{"formula": "Si-I", "case": "Gd on a lattice site, q = +1, Gd displaced from the lattice site after relaxation", "xc": "r²SCAN", "d(Gd–Si) for the 2 closest Si neighboring Gd or its starting site [Å]": 2.69, "longitudinal force constant between Gd and each of the 2 nearest Si atoms neighboring it or its starting site [eV/Å²]": 6.6, "Gd···Si contact distance for the 3rd to 4th closest of the Si atoms adjacent to Gd or to its site before relaxation [Å]": 2.87, "Gd–Si stretching force constant for the 3rd to 4th nearest Si among the neighbors of Gd and of its initial site [eV/Å²]": 4.8}